At the HSE06+BSE level, C2 Cs1 O2 (C2/m, #12) ([010] axis strained uniaxially by -1.2%) shows a binding energy Eb of the lowest-energy direct exciton of 2.919 eV.
At the DFT (r2SCAN) level, Ag1 Al4 (R-3m, #166) ([11-20] axis strained uniaxially by +2%) shows a density of states within about 0.2 eV of the Fermi energy of 0.299 states/eV per atom, an energy difference ΔE with respect to the unstrained lattice of 2.644 meV atom⁻¹ and a uniaxial stress (+ tensile, − compressive) of 2.486 GPa.
According to DFT (r2SCAN), RbLiZnF6 (P312) (+0.75% uniaxial strain along [0001]) has a volume per atom of 15.5 Å3/atom.
According to ωB97X, Cs5CuSbAs (R3m) has a theoretical direct gap Eg,dir of 5.536 eV.
According to DFT (r2SCAN), S2 Te1 Zn3 (I-4m2, #119) ([001] axis strained uniaxially by -0.5%) has a theoretical bandgap of 1.69 eV.
At the DFT-PBEsol level, ScB4N5 (I-4m2) shows a volume per atom of 7.1 Å3/atom.
According to DFT (LDA), Ge4 Ta1 V1 (C2/m, #12) (under 20 GPa pressure) has a density of states within about 0.2 eV of the Fermi energy of 0.306 states/eV per atom.
According to GFN1-xTB (tight binding), Si3 Sn1 (Imm2, #44) ([001] axis strained uniaxially by -1.6%) has an energy difference ΔE with respect to the unstrained lattice of 1.854 meV atom⁻¹ and a uniaxial stress (+ tensile, − compressive) of -1.528 GPa.
At the vdW-DF level, Ga1 O1 P1 S3 (P1, #1) ([001] axis strained uniaxially by +1.2%) shows a volume per atom of 22.4 Å3/atom.
According to r²SCAN+rVV10, Ba8SiGe3O16 (Pm) has a volume per atom of 16.4 Å3/atom.
At the vdW-DF-cx level, Ag1 Cu2 Hf3 (P4/mmm, #123) (remark: doubtful: it includes the strain energy of another functional's geometry) shows a ΔHf of -0.04 eV atom⁻¹.
At the DFT-PBEsol level, Ba1 N4 Sr1 Ti2 (P4mm, #99) shows a ΔHf of -1.47 eV atom⁻¹.
At the PET-MAD-S 1.6 (machine-learned potential) level, Al1 In1 P1 Sb1 (Pmm2, #25) (under 0.5 GPa pressure) shows a volume per atom of 27.0 Å3/atom.
At the hybrid DFT (HSE06) level, Ag1 Cd1 Na1 O4 Si1 (I-4, #82) shows a theoretical bandgap of 2.47 eV.
According to DFT (r2SCAN), As2 Nb1 O10 Ta1 (Amm2, #38) has a low-frequency dielectric constant of 13.8.
According to MACE-MPA-0 (machine-learned potential), ZrCuGe (P-62m) (remark: without LO-TO splitting) has a maximum zone-center phonon frequency (no LO-TO splitting) of 246 cm⁻¹.
According to DFT (r2SCAN), Cu2 Pd3 W1 (P4/mmm, #123) has a density of states within about 0.2 eV of the Fermi energy of 0.563 states/eV per atom, an orientationally averaged unscreened plasma frequency of 5.449 eV, a basal-plane Drude plasma energy ħω_p of 5.650 eV, an intraband plasma frequency ωp (E ∥ c) of 5.024 eV, a ρ0λ averaged over transport directions of 9.477 10⁻¹⁶ Ω m² and a basal-plane ρλ of 8.946 10⁻¹⁶ Ω m².
At the SevenNet-0 (machine-learned potential) level, Sc2GaAl (Pmma) (remark: doubtful: it relaxed to a cell whose proportions differ from the given one's by over 8%; without LO-TO splitting) shows a maximum zone-center phonon frequency (no LO-TO splitting) of 226 cm⁻¹.
At the vdW-DF-cx level, Co3 Hf5 (P4/mmm, #123) shows a density of states within about 0.2 eV of the Fermi energy of 0.815 states/eV per atom, a spin polarisation near the Fermi level of -11.34 % and a largest single-site spin moment (m_max) of 0.592 μB.
At the DFT (r2SCAN) level, Pd6 Sc4 Ti1 V1 (C2/m, #12) (remark: doubtful: the cell and its end members may not have kept one structure) shows a mixing energy relative to Sc2TiPd3 and Sc2VPd3 in the Cmmm structure of -12.28 meV atom⁻¹.
According to PET-OMat-S (machine-learned potential), Ba1 Cs2 S1 Se3 Zn2 (Cm, #8) has a K0 of 19 GPa.
According to hybrid DFT (HSE06), F6 Ga1 In1 Mn1 (P312, #149) (under biaxial strain of -3% in the (0001) plane) (remark: doubtful: two programs disagree under PBEsol) has a theoretical bandgap of 4.51 eV.
According to r²SCAN-L, LaHgHfP3 (P21/m) (on the lattice of LaHgHfAs3) has a density of states within about 0.4 eV of the Fermi energy of 0.169 states/eV per atom.
At the SCAN+rVV10 level, As2 Ba1 Pt2 Sr1 (P-3m1, #164) shows a density of states within about 0.2 eV of the Fermi energy of 0.610 states/eV per atom.